Computed values

4H-SiC(000$\bar{1}$) surface with every top-layer C capped by one H, after 9.2 H per nm² are exchanged for F, reaction H(surface) + HF(g) → F(surface) + H2(g), 0.98 nm² cell / r2SCAN+rVV10 (remark: this method missed its lab check on metals; a rebuilt layer, which a real surface needn't reach; on the hexagonally stacked one of this polytype's two terraces; this coverage is unstable against its neighbours, or a lower structure was missed) / mean reaction energy between zero coverage and this coverage: 0.30 eV / coverage-averaged reaction energy, 6.1 nm⁻² → this coverage: -0.17 eV
(2×1)-reconstructed Ge(100) with one H on every dimer atom after H→Br exchange of 6.3 per nm², reaction H(surface) + HBr(g) → Br(surface) + H2(g), 1.28 nm² cell / r2SCAN+rVV10 (remark: this method missed its lab check on metals) / mean reaction energy between zero coverage and this coverage: -0.81 eV / coverage-averaged reaction energy, 4.7 nm⁻² → this coverage: -0.73 eV
Si(111), with one OH on each top Si atom, after replacing 5.2 OH per nm² by Cl, reaction OH(surface) + HCl(g) → Cl(surface) + H2O(g), 1.15 nm² cell / r2SCAN+rVV10 (remark: this method missed its lab check on metals) / mean reaction energy between zero coverage and this coverage: -0.16 eV / coverage-averaged reaction energy, 2.6 nm⁻² → this coverage: -0.13 eV
NH$_{2}$/H-terminated GaN(10$\bar{1}$0) (NH$_{2}$ on every top Ga, H on every top N) with 4.1 NH$_{2}$ nm⁻² exchanged for F, reaction NH2(surface) + HF(g) → F(surface) + NH3(g), 0.99 nm² cell / RPBE//r2SCAN+rVV10 (remark: not checked against measurements) / mean reaction energy between zero coverage and this coverage: -0.98 eV / coverage-averaged reaction energy, 2.0 nm⁻² → this coverage: -0.87 eV